Calculated properties

Calculations on RhAsS (P213) with DFT-HSE06 yield a calculated minimum direct band gap of 2.25 eV. Calculations on RaBa2Cl6 (No. 164) with DD-r2SCANH with spin-orbit coupling yield a bandgap difference (lowest direct − fundamental, DD-r2SCANH) of 0.06 eV. With DFT-PBE, we obtain for Dy3S3I2Br (No. 12) a density of 5.00 g/cm³ and a decomposition energy (negative if stable) of 40 meV/atom. Calculations on Cu4MnTe4 (I-42m) with DFT-r2SCAN yield a magnetic moment per atom of 0.41 Bohr magnetons per atom.